revTPSS run on Mo2TiTe6 (space group C2/m) (remark: doubtful: it includes the strain energy of another functional's geometry) finished: formation enthalpy = -0.4 eV per atom